Calculated properties

In on Si's site near the interface of amorphous SiO2 on amorphous InGaZnO4 (model 2), 1.6 Å into the amorphous SiO2 from interface 1, at a site bonded to 4 O / r2SCAN (remark: one site in one model; shallow levels aren't counted) / stable charge across the gap of amorphous InGaZnO4 -1 e